DFT results

crystal, symmetry, system, functional, remark, result
ScGa2AlO6, No. 146, -, MS2, doubtful, hole mass (harmonic mean over directions) 2.118 m_e
Li2NbTaO6, No. 148, -, GW (G₀W₀@PBE), -, calculated band gap 4.03 eV
TiS2, P-3m1, "+3% biaxial strain in the (0001) plane, other dimensions held", GFN1-xTB (tight binding), doubtful: it relaxed to a cell whose proportions differ from the given one's by over 8%; without LO-TO splitting, top optical phonon 297 cm-1
Al5InAs3P3, No. 1, uniaxial [100] strain of +1.2%, PBE+D3(BJ), -, calculated band gap 1.47 eV
In3Ga3N4Sb2, No. 8, (100) plane strained biaxially by -3%, MACE-MPA-0 (machine-learned potential), -, "energy relative to the unstrained cell 9.126 meV/atom; mean in-plane stress, positive in tension -2.562 GPa"
ZrNb3, No. 65, -, PET-OMat-S (machine-learned potential), -, volume 19.4 Å³/atom
CdMgC2S6, No. 148, "+1% (0001) biaxial strain, out-of-plane dimension fixed", PBE, -, mean electron mass 0.51 m_e
Zn3O2S, Imm2, at 6 GPa, LDA, -, calculated band gap 0.80 eV